Computed values

r²SCAN run on Fe₂ZnGa in P4/mmm, (221) surface finished: WF = 4.4 eV
r2SCAN+U run on MnCrRuO₆ in P4₂nm finished: magnetic moment = 0.3 Bohr magnetons per atom
HSE06 run on tetragonal Na₃SbS₄ finished: ΔEf = -0.9 eV atom⁻¹
r2SCAN+U run on TiV2O5 in Cc finished: incompressibility = 206 GPa
r2SCAN+U run on Ni₂WO₅ in P-1 finished: ΔEf = -1.7 eV atom⁻¹
r²SCAN run on FeScGaAlN₄ in P3m1 finished: energy above the lowest-energy combination of other phases = 86 meV atom⁻¹, density of states at the Fermi level = 0.08 per eV per atom
r2SCAN+rVV10 run on MgNi₅As₄ in Amm2 finished: ΔEf = -0.3 eV atom⁻¹
r²SCAN run on Ru₃O₄ in Pmn2₁ finished: D_calc = 7.85 g/cm³, energy above the lowest-energy combination of other phases = 91 meV atom⁻¹, cohesive energy (E_coh) = 5.25 eV atom⁻¹, density of states at the Fermi level = 0.52 per eV per atom
r2SCAN+rVV10 run on NiN₂O₂F₄ in P2₁/c finished: modulus of elasticity in shear = 20 GPa, tensile modulus = 51 GPa
r²SCAN run on YTi₄N₅ in P-1 finished: cell volume per atom = 10 A^3/atom
r²SCAN run on Ti₂B₂C in P6₃/mmc finished: modulus of elasticity in shear = 233.8 GPa, tensile modulus = 537 GPa
r²SCAN run on PdB₃ in P-3 finished: magnetic moment = 0.0 Bohr magnetons per atom
r2SCAN+U run on CsCoO₂ in C2/c finished: ΔEf = -1.4 eV atom⁻¹
r2SCAN+rVV10 run on Re3Se4F in P-1, (001) surface finished: E_vac − E_VBM = 6.6 eV
r²SCAN run on Ti₂Ru₂Si in R3m finished: cell volume per atom = 14 A^3/atom
r²SCAN run on Ti5SiSb2 in I4/mcm finished: incompressibility = 131 GPa